Simulation summary

Crystal  System  Method  Remark  Result
O interstitial in amorphous In2O3  at a site where it rests at charge 0 as a peroxide ion, with O bonded to In at 2.12 Å, In at 2.20 Å, and O bonded to In at 2.17 Å, In at 2.21 Å, Fermi level at the conduction band minimum, against ½O2  r2SCAN  a learned potential made the glass; not checked against measurements, and a related check on crystals missed; a single hole may be bound too weakly; one site in one model; includes a lasting rearrangement of the glass  E_form, charge state -1 0.03 eV
CHC adsorbed on Ru/Si-terminated CsCl-type RuSi(110) precovered with 14.4 Si per nm²  0.97 nm² cell  r2SCAN+rVV10//rev-vdW-DF2  the same calculation in rev-vdW-DF2 missed its lab check on clean surfaces; an adsorbed state may be short-lived  formation energy relative to CH4(g) and H2(g) 3.36 eV; adsorption energy penalty vs. the clean surface (positive = weaker binding) -0.16 eV
CH2C adsorbed on the (100) facet of NiAl with Al as the terminating layer  -  optB88-vdW//rev-vdW-DF2  the same calculation in rev-vdW-DF2 missed its lab check  formation energy relative to CH4(g) and H2(g) 1.88 eV
Rh(C2H4)2Cp adsorbed on Rh(111) precovered with 7.6 CO per nm²  1.57 nm² cell  optB88-vdW//rev-vdW-DF2  the same calculation in rev-vdW-DF2 missed its lab check on clean surfaces  formation energy (against Rh(C2H4)2Cp(g)) -2.16 eV; adsorption energy penalty vs. the clean surface (positive = weaker binding) -0.78 eV
Ir(CH2CHCHCH2)Cp adsorbed on Ir(100)  -  optB88-vdW//rev-vdW-DF2  the same calculation in rev-vdW-DF2 missed its lab check  formation energy (against Ir(CH2CHCHCH2)Cp(g)) -1.43 eV; formation energy referenced to solid Ir and gas-phase CH4 and H2 9.97 eV
interstitial H near the interface of HfO2 on Ge(001)  0.2 Å into the Ge from interface 1, the upper (001) face of Ge against HfO2, bonded to 1 O at charge +1, bonded to 1 O at charge -1, Fermi level at the VBM of Ge, against H2 molecules  r2SCAN  one site in one model; includes a wider rearrangement of the stack; not checked against measurements  E_form(q = +1) -1.62 eV
Ge vacancy near the interface of coherently strained Si0.5Ge0.5 on a Si(001) substrate  2.1 Å into the Si0.5Ge0.5 from interface 1, at a site bonded to 4 Si, Fermi level at the VBM of Si0.5Ge0.5, against Ge  HSE06  one site in one model; a nearby site is lower; a lower state of another sort isn't counted; not checked against measurements  E_form(q = 0) 3.61 eV; E_form(q = -1) 3.97 eV
NH2(ad) on a Mo(110) slab preloaded with 2.3 C5H4Et groups per nm²  1.75 nm² cell  r2SCAN+rVV10//rev-vdW-DF2  the same calculation in rev-vdW-DF2 missed its lab check on clean surfaces  formation energy relative to NH3(g) and H2(g) -1.05 eV
interstitial C atom close to the interface between SiO2 and 4H-SiC(11-20)  0.7 Å into the amorphous SiO2 from interface 2, bonded to 1 C + 1 O at charge +2, bonded to 1 O + 2 Si at charge -2, Fermi level at the VBM of 4H-SiC, against graphite  HISS  one site in one model; not checked against measurements  E_form(q = +2) -1.03 eV
HfCp(NH)Cl2 adsorbed on Hf/N-terminated HfN(100)  -  rev-vdW-DF2  this method missed its lab check  reaction energy of formation from solid hafnium and the gases CH4, HCl, NH3 and H2 -2.06 eV
O-vacancy defect near the HfO2(100) (orthorhombic)/SiO2 (amorphous) interface  2.1 Å into the amorphous SiO2 from interface 2, at a site bonded to 2 Si, Fermi level at the VBM of orthorhombic HfO2, against O2 molecules  r2SCAN  one site in one model; not converged with the cell's size; not checked against measurements  E_form(q = +2) 3.86 eV
H adatom on Al/Ru-terminated RuAl(110)  -  rev-vdW-DF2  this method missed its lab check  ΔEf (vs. H2(g)) -0.65 eV
O interstitial (O_i) near the interface, m-ZrO2(001) on a-SiO2  2.4 Å into the monoclinic ZrO2 from interface 1, bonded to 1 O at charge +2, bonded to 1 Si + 1 Zr at charge -2, Fermi level at the VBM of monoclinic ZrO2, against O2 molecules  HISS  one site in one model; the defect moves or rebonds away from this site; not checked against measurements  E_form(q = +1) -0.78 eV; E_form(q = 0) 0.89 eV; E_form(q = -1) 3.94 eV; E_form(q = -2) 6.42 eV
Al(CH3)2Cl2 on η2-CuAl(001), Al/Cu termination, axes chosen so that b < c < a  -  optB88-vdW//rev-vdW-DF2  the same calculation in rev-vdW-DF2 missed its lab check; some starts fell apart, so it may be short-lived  E_f (vs. Al(s), CH4(g), HCl(g), H2(g)) -3.49 eV
NH2 adsorbed on the Si-terminated TaSi2(10-12) surface pre-covered by 7.9 N nm⁻²  1.53 nm² cell  r2SCAN+rVV10//rev-vdW-DF2  the same calculation in rev-vdW-DF2 missed its lab check on clean surfaces; the surface itself rearranges; the search may have missed a lower arrangement of the layer; may include a further rebuilding of the surface  formation energy relative to NH3(g) and H2(g) -1.60 eV; adsorption energy penalty vs. the clean surface (positive = weaker binding) -0.24 eV
interstitial H near the interface of SiO2 on Ge(001)  5.6 Å into the amorphous SiO2 from interface 2, bonded to 1 O at charge +1, bonded to 1 Si at charge -1, Fermi level at the VBM of Ge, against H2 molecules  r2SCAN  one site in one model; not checked against measurements  E_form(q = 0) 2.43 eV; E_form(q = -1) 2.27 eV
adsorbed atomic H on Al-terminated Al3Ti(110) precovered with CH3 at 8.6 × 10¹⁴ cm⁻²  1.4 nm² cell  RPBE//rev-vdW-DF2  the same calculation in rev-vdW-DF2 missed its lab check on clean surfaces; the surface itself rearranges; the layer rearranges into a lower form than its reference; the layer is metastable  ΔEf (vs. H2(g)) -0.10 eV; adsorption energy penalty vs. the clean surface (positive = weaker binding) -0.11 eV
CH3CH2CH2CH2–TiSi2(131) adsorption system (Strukturbericht C54 substrate, Si/Ti termination, Miller indices in the a < b < c setting)  -  rev-vdW-DF2  this method missed its lab check  formation energy relative to CH4(g) and H2(g) 1.63 eV
SiH3SiH2SiH2 adsorbed on the Si-terminated Mo3Si(110) surface pre-covered by 7.4 Br nm⁻²  1.35 nm² cell  r2SCAN+rVV10//rev-vdW-DF2  the same calculation in rev-vdW-DF2 missed its lab check on clean surfaces  formation energy relative to SiH4(g) and H2(g) 0.22 eV
OOH adsorbed on the Ru(0001) surface precovered with 11.8 × 10^14 O atoms/cm²  1.02 nm² cell  optB88-vdW//rev-vdW-DF2  the same calculation in rev-vdW-DF2 missed its lab check on clean surfaces; an adsorbed state may be short-lived  formation energy relative to H2O(g) and H2(g) 3.29 eV
SiH3SiH2SiH2/IrSi(011) (b < a < c setting, Si-terminated) with 7.6 Si/nm² preadsorbed  1.57 nm² cell  rev-vdW-DF2  this method missed its lab check on clean surfaces  formation energy relative to SiH4(g) and H2(g) -0.94 eV